Computed values

We ran r²SCAN on ordered PtSe<sub>0.5</sub>S<sub>0.5</sub> (P-4m2) (remark: signs depend on the cell's orientation) and found that its piezoelectric stress coefficient (e15) is -0.13 C/m² and its piezoelectric stress coefficient (e31) is 0.02 C/m².
We ran r2SCAN+U and HSE06 on V<sub>4</sub>Mo<sub>2</sub>O<sub>13</sub> (vanadium molybdenum oxide) (P1) (remark: signs depend on the cell's orientation) and found that its piezoelectric stress coefficient (e21) is -0.04 C/m², its piezoelectric stress coefficient (e22) is -0.17 C/m², its piezoelectric stress coefficient (e23) is 0.04 C/m², its piezoelectric stress coefficient (e24) is 0.04 C/m², its piezoelectric stress coefficient (e25) is 0.00 C/m² and its piezoelectric stress coefficient (e26) is -0.14 C/m².
We ran r2SCAN+U and HSE06 on V<sub>3</sub>Si<sub>2</sub>O<sub>8</sub> (Pc) (remark: signs depend on the cell's orientation) and found that its piezoelectric stress coefficient (e31) is 0.24 C/m², its piezoelectric stress coefficient (e32) is -0.04 C/m², its piezoelectric stress coefficient (e33) is -0.07 C/m² and its piezoelectric stress coefficient (e35) is 0.18 C/m².
We ran r2SCAN+rVV10 and r2SCAN on Sr(OH)2·H2O (Pmc21) (remark: signs depend on the cell's orientation) and found that its piezoelectric stress coefficient (e15) is -0.07 C/m², its piezoelectric stress coefficient (e24) is -0.25 C/m², its piezoelectric stress coefficient (e31) is 0.03 C/m², its piezoelectric stress coefficient (e32) is -0.10 C/m² and its piezoelectric stress coefficient (e33) is 0.18 C/m².
When CdIn<sub>2</sub>SiAs<sub>4</sub> (I-42m) is calculated with r2SCAN+rVV10 and r2SCAN (remark: signs depend on the cell's orientation), the piezoelectric stress coefficient (e14) is -0.08 C/m² and the piezoelectric stress coefficient (e36) is 0.08 C/m².
We ran r2SCAN+rVV10 and r2SCAN on SrGa<sub>2</sub>Te<sub>4</sub> (strontium gallium telluride) (I422) (remark: signs depend on the cell's orientation) and found that its piezoelectric stress coefficient (e14) is -0.09 C/m².
When TeSe3O (P1) is calculated with r2SCAN+rVV10 and r2SCAN (remark: signs depend on the cell's orientation), the piezoelectric stress coefficient (e11) is 1.28 C/m², the piezoelectric stress coefficient (e12) is 0.34 C/m², the piezoelectric stress coefficient (e13) is 0.05 C/m², the piezoelectric stress coefficient (e14) is -0.08 C/m², the piezoelectric stress coefficient (e15) is 0.04 C/m² and the piezoelectric stress coefficient (e16) is 0.01 C/m².
When MgScAlO<sub>4</sub> (magnesium scandium aluminum oxide) (R3m) is calculated with r²SCAN (remark: signs depend on the cell's orientation), the piezoelectric stress coefficient (e15) is 0.29 C/m², the piezoelectric stress coefficient (e22) is 0.35 C/m², the piezoelectric stress coefficient (e31) is 0.27 C/m² and the piezoelectric stress coefficient (e33) is -0.79 C/m².